Calculated properties

We ran GGA-PBEsol on a neutral Ti-on-W antisite in TiWCu [P3m1] (27-atom cell, from the pure elements) (remark: doubtful: it includes the strain energy of another functional's geometry) and found that its formation energy E$_{f}$ is -0.45 eV. We ran GGA-PBEsol on the (001) surface of MnP-type NiSi [Pnma] (11.2 Å film) (remark: doubtful: it includes the strain energy of another functional's geometry) and found that its surface formation energy is 2.15 J m⁻². When Sr$_{2}$TiNbO$_{6}$ [P4/mmm, #123] is calculated with r²SCAN, the a is 5.616 Å, the c lattice constant is 3.985 Å, the density ρ is 5.445 g/cc, the mean nearest-neighbour distance is 2.148 Å and the avg. distance from Sr to its 12 NNs is 2.811 Å. We ran GGA-PBE on a (010) slab of In$_{2}$AlAs$_{3}$ [Cc, #9] (t$_{film}$ = 19.2 Å) and found that its mean nearest-neighbour distance is 2.539 Å, its extent of the slab's atomic coordinates along the surface normal is 17.73 Å and its minimum distance between any two atoms is 2.443 Å.